Computed values

## Si(111) terminated with one F per outermost Si atom, etch step (*Si)3Si• + CH3F(g) → (*Si)3SiF + CH3(g) (the dangling bond taking F from CH3F), 1.15 nm² cell
HSE06-D3(BJ)//r2SCAN+rVV10 results
remark: this method missed its lab check on barriers; its electronic state is in doubt; semilocal DFT tends to lower or remove radicals' barriers
intrinsic barrier from the adsorbed state: 0.75 eV
transition state energy with respect to the separated reactants: 0.51 eV
ETS − E_products(ads): 1.32 eV
overall activation barrier including product desorption (maximum energy increase from any state to a subsequent one): 0.75 eV

## a-Si3N4 with an areal density of 4.3 per nm² for NH2 and 4.3 per nm² for NH, reaction aniline → NHPh* + H* (by N-H scission, opening one of the surface's Si-N bonds), 1.16 nm² cell
ωB97M-V//r2SCAN+rVV10 results
remark: r2SCAN+rVV10 missed its lab check on barriers; its edge-sharing tetrahedra may be unusually reactive; one patch of a glass that a learned potential made; the adsorbed and transition states count from slightly different forms of the surface; the slab has a lower form
transition-state energy relative to the adsorbed state: 1.71 eV

## a-SiO2 with an OH site density of 4.1 sites/nm², reaction OH* + PhCOOH → C7H5O2* + H2O (PhCOOH = benzoic acid), 1.45 nm² cell
rev-vdW-DF2//r2SCAN+rVV10 results
remark: r2SCAN+rVV10 missed its lab check on barriers; an unconfirmed saddle; one patch of a glass that a learned potential made; the slab has a lower form
transition-state energy relative to the adsorbed state: 1.13 eV
ETS relative to the separated reactants: -0.22 eV

## otherwise clean Si(001)-2×1 with rebonded SB steps, reaction CH3* + H* → CH4(g) (recombinative desorption) at two neighbouring rebonded atoms at a step's foot (Si-CH3 and Ge-H), 4.73 nm² cell
RPBE//r2SCAN+rVV10 results
remark: r2SCAN+rVV10 missed its lab check on barriers; its electronic state is in doubt; the steps were kept buckled, though a level form with spins is lower in some methods
forward reaction barrier, Ea,fwd: 2.53 eV